Calculated properties

Crystal, Symmetry, Case, Method, Remark, Binding energy of the first direct exciton [eV], Lowest bright exciton energy [eV], n(589 nm) with excitonic effects
Tl2ZrF6, P-3m1, at 7.5 GPa, HSE06+BSE, -, 0.818, 5.208, 2.014
LaScTa2O8, #5, -3% biaxial strain parallel to (100), G0W0+BSE, doubtful, 0.534, 5.565, 2.196